1. Ta8Pt (I4/mmm), (100) surface, 19.2 Å film: r2SCAN+SOC (remark: doubtful: it includes the strain energy of another functional's geometry) surface energy γ 3.34 J/m²
2. CsKCd2Sb2(11-20) (P-3m1), thickness t = 7.2 Å: HSE06 surface energy γ 0.36 J/m²